As4Cl4SSe3 [No. 8] by SevenNet-0+D3(BJ) (machine-learned potential) → atomic volume 24.0 A^3/atom
RbLiZrF6 [P312], on the lattice of CsLiZrF6 by hybrid DFT (HSE06) → calculated Eg 9.13 eV
Pd7Sb [No. 225] by hybrid DFT (HSE06) → atomic volume 15.5 A^3/atom
B4TaZr [No. 71] by DFT (PBEsol) → heat of formation -0.91 eV per atom
Cl4Cs2Yb [No. 139], at 4.5 GPa by N12 → wavenumber of the lowest-lying optical phonon at the Brillouin zone centre (negative if imaginary) 51.82 cm-1
Ag3Si [No. 25] by DFT (PBEsol) → calculated density 9.035 g/cc, nearest-neighbor distance averaged over all atoms 2.770 angstrom, unit-cell edge length a 2.866 angstrom, cell length b 4.515 angstrom, lattice parameter c 4.996 angstrom, average Ag-site bond length (12 nearest neighbors) 2.841 angstrom
BC2Zn2 [No. 139] by optB86b-vdW → atomic volume 10.7 A^3/atom
CuFr5O2Te [No. 123], -3% biaxial strain in the (110) plane by DFT (PBEsol) (remark: without LO-TO splitting) → top zone-centre optical mode 627 cm-1